Computed values

| crystal | case | theory | remark | apparent activation energy relative to the gas-phase reactant [eV] |
|---|---|---|---|---|
| CH3OH* → CH2OH* + H* on Ru(10-15) at a DMBD precoverage of 1.2 nm⁻² | 1.69 nm² cell, dmbd: 2,3-dimethylbutadiene | RPBE//rev-vdW-DF2 | any barrier to entering the layer is left out | 0.30 |
| the reaction Ir(EtCp)(chd)* → Ir(cyclo[C(CHCH3)CHCHCHCH])(chd)* + H* on Ir(111) precovered with 5.6 CO per nm² | 1.61 nm² cell, chd: 1,3-cyclohexadiene | RPBE//rev-vdW-DF2 | any barrier to entering the layer is left out | 2.00 |
| the reaction Rh(cod)(Cp)* → Rh(cyclo[CCHCHCHCH])(cod)* + H* on Rh(111) precovered with 7.6 O per nm² | 1.57 nm² cell, cod: 1,5-cyclooctadiene | RPBE//rev-vdW-DF2 | the layer has a lower arrangement that the search missed; the layer rearranges into a higher form than its reference, and a lower one may exist; the search may have missed a lower arrangement of the layer; any barrier to entering the layer is left out | 1.10 |
| decomposition of surface-bound HCOOH to surface-bound COOH and H on Mo(110) with 7.1 coadsorbed CO per nm² | slab area 1.12 × 10⁻¹⁴ cm² per cell | optB88-vdW//rev-vdW-DF2 | the same calculation in rev-vdW-DF2 missed its lab check on clean surfaces' barriers; the barrier may be too high, as the path starts above the reactants' lowest state; any barrier to entering the layer is left out | -1.14 |